First-principles data

PBEsol predicts that Li2AgBiBr6 (R3) (+2% biaxial strain in the (0001) plane) has an ε_s of 15.0.
r2SCAN predicts that Be2STe (I-42d) (+2.4% biaxial strain in the (001) plane) has an ε_s of 8.2.
r2SCAN predicts that ordered Mg0.5Cd0.5SiP2 (I-4) has an ε_s of 11.0.
r2SCAN predicts that Na2Ga2OSe3 (C2) (uniaxially strained by -1% along [010]) has an ε_s of 9.6.
PBEsol predicts that Mg2PbGeN4 (Pmn2_1) (lattice parameters set to Mg2SnGeN4 values) (remark: doubtful) has an ε_s of 11.3.
PBEsol gives InCdBiBr4Cl2 (C2) an ε_s of 15.1.
PBEsol predicts that CsLuTe2 (R-3m) has an ε_s of 13.5.
PBEsol gives CuMg2AlTe4 (I-42m) an ε_s of 9.6.
PBEsol+U gives ordered Mg0.5Zn0.5BeSe2 (P-42m) an ε_s of 8.5.
r2SCAN gives ordered Rb3Au2Br0.5Cl0.5 (I4/mmm) an ε_s of 8.1.
r2SCAN gives ordered Ge0.25Si0.75C (P-4m2) (+3% uniaxial deformation along [001], cell otherwise fixed) an ε_s of 10.2.
PBEsol gives SrPbO3 (R-3) an ε_s of 13.1.
r2SCAN predicts that BiO2 (C2/c) has an ε_s of 26.2.
r2SCAN+D4 predicts that ordered NaBeAs0.25P0.75 (I4mm) (under 6 GPa) has an ε_s of 10.6.
r2SCAN predicts that ordered MgS0.4Te0.6 (I-4m2) has an ε_s of 7.3.
r2SCAN predicts that β-Y2Si2O7 (C2/m) (-0.75% (100) biaxial strain) has an ε_s of 8.7.
Experiment gives unstrained Ca(La0.5Ta0.5)O3 (alloy, perovskite, P21/c) a static permittivity of 23 (ceramic, microwave frequency). PBEsol predicts that Ca2LaTaO6 (R-3) (+0.8% (0001) biaxial strain) has an ε_s of 29.7.
r2SCAN+D4 gives Ba2MgAlBO6 (R3m) an ε_s of 20.6.
PBEsol predicts that Y2SnSe4 (C2/m) (remark: doubtful) has an ε_s of 31.4.
PBEsol predicts that BaZnTe2O7 (Ama2) (under 2.5 GPa) has an ε_s of 15.4.
PBEsol gives Al3BP3As (Pmm2) (+1.5% (001) biaxial strain) (remark: doubtful) an ε_s of 11.7.
PBEsol predicts that ordered Ga0.75Al0.25N (R3m) has an ε_s of 9.9.
PBEsol gives Ca2ZnO2ClBr (I4mm) (on the lattice of Sr2ZnO2ClBr) an ε_s of 25.7.
r2SCAN predicts that TlSbTeO6 (P312) (-1% biaxial strain in the (0001) plane) has an ε_s of 10.3.